Simulation summary

hybrid DFT (HSE06) predicts that the (Cl_i–C_Si) defect complex in silicon-I (total spin moment of 1 μB in the 0 charge state and 0 μB in the -1 charge state, with a metastable structure in the -1 charge state) (remark: one charge would lose its carrier to a band; such values missed their lab check) has an E_rel (q = 0, from the q = -1 geometry) of 0.14 eV, a Huang–Rhys factor in charge state 0, starting from the geometry of charge state -1 of 5.0, an effective harmonic phonon energy of the q = 0 potential energy curve in the 0/-1 configuration coordinate diagram of 27 meV, an E_rel (q = -1, from the q = 0 geometry) of 0.08 eV, a Huang–Rhys factor in charge state -1, starting from the geometry of charge state 0 of 3.0 and an effective harmonic phonon energy of the q = -1 potential energy curve in the 0/-1 configuration coordinate diagram of 25 meV. hybrid DFT (HSE06) gives the (Zr_Si–S_O) defect complex in α-quartz silica (P3221) (total spin moment of 0 μB in the +2 charge state and 1 μB in the +1 charge state, with a metastable structure in the +2 charge state) (remark: it has rearranged away from the named sites; a lower electronic state was found; such values missed their lab check) an E_rel (q = +2, from the q = +1 geometry) of 2.19 eV and an E_rel (q = +1, from the q = +2 geometry) of 3.52 eV. DD-r²SCAN predicts that Co_La in hexagonal lanthanum oxide (total spin moment of 3 μB in the -1 charge state and 2 μB in the -2 charge state, with a metastable structure in the -1 charge state) (remark: it has rearranged away from the named sites; such values missed their lab check) has an E_rel (q = -1, from the q = -2 geometry) of 1.81 eV. DFT (r2SCAN) predicts that Hg_Al in α-alumina (M_tot = 2 μ_B at q = +1, M_tot = 1 μ_B at q = 0) (remark: such values missed their lab check) has an E_rel (q = +1, from the q = 0 geometry) of 0.85 eV, a Huang–Rhys factor in charge state +1, starting from the geometry of charge state 0 of 18, an effective harmonic phonon energy of the q = +1 potential energy curve in the +1/0 configuration coordinate diagram of 31 meV, an E_rel (q = 0, from the q = +1 geometry) of 0.92 eV, a Huang–Rhys factor in charge state 0, starting from the geometry of charge state +1 of 20 and an effective harmonic phonon energy of the q = 0 potential energy curve in the +1/0 configuration coordinate diagram of 32 meV.